DFT (PBEsol) run on InSnP (space group F-43m) finished: energy of formation = 0.36 eV per atom